* BaInVF6 (P3m1, no. 156), parallel (FM) spin order: EV93 highest spin moment of any atom 1.855 Bohr magnetons
* ReSn3S6Se2 (Pm): HSE06 highest spin moment of any atom 1.523 Bohr magnetons
* pyrite-type NiF2: BEEF-vdW highest spin moment of any atom 1.723 Bohr magnetons; vs observed: NiF2 (tetragonal, P42/mnm): ordered moment 2 μB (for Ni, 23 K)
* Y2CoWO6 (R-3, no. 148), in the ferromagnetic phase: PBEsol highest spin moment of any atom 1.956 Bohr magnetons, D(E) averaged from about 0.2 eV below to about 0.2 eV above E_F 0.576 states/eV per atom, spin polarisation near the Fermi level -17.34 %
* U4Te3O4 (I4/mmm): r2SCAN highest spin moment of any atom 2.511 Bohr magnetons
* PbMnWO6 (P312), on the lattice of BaMnWO6: HSE06 highest spin moment of any atom 2.986 Bohr magnetons
* LuCoGaO4 (Cm, no. 8): Hartree-Fock highest spin moment of any atom 2.797 Bohr magnetons
* UCuAs2 (P4/nmm), +0.5% biaxial strain in the (001) plane: PBEsol (remark: doubtful: differences from other cells or methods may come from unequal k-meshes, smearings or other settings) highest spin moment of any atom 1.831 Bohr magnetons
* CrGa (Fd-3m, no. 227): mBEEF highest spin moment of any atom 3.617 Bohr magnetons
* InMnVF6 (P312), -3.6% uniaxial strain along [11-20]: LDA highest spin moment of any atom 4.394 Bohr magnetons
* Pb2MnO3 (P-3m1, no. 164): PBEsol highest spin moment of any atom 3.275 Bohr magnetons
* HgMnCl6 (C2/m): rev-vdW-DF2 highest spin moment of any atom 2.807 Bohr magnetons
* CdCr2VO6 (R3, no. 146), +3% [11-20] uniaxial strain: r²SCAN+rVV10 highest spin moment of any atom 2.573 Bohr magnetons
* Fe2As2N3Br3 (P1, no. 1): LDA highest spin moment of any atom 2.866 Bohr magnetons
* CoMn2TiO6 (R3, no. 146): LDA highest spin moment of any atom 3.364 Bohr magnetons
* Ba3Cr2O8 (R-3m, no. 166), (10-10) in-plane biaxial strain of +1.5%: MS-PBEl (remark: doubtful: the cells may differ in a second way, such as a distortion that only some of them made, so their differences needn't come from the stated change) highest spin moment of any atom 0.896 Bohr magnetons